First-principles data

spin-polarised G₀W₀@HSE06 (with PBE+U's spin-orbit coupling added) gives AgMnF3 in Pm-3m, no. 221 (start: HSE06) a fundamental gap from one-shot GW on top of HSE06 including spin–orbit effects of 3.45 eV and a conduction band edge spin splitting (HSE06+G0W0 with SOC) of 0.00 eV.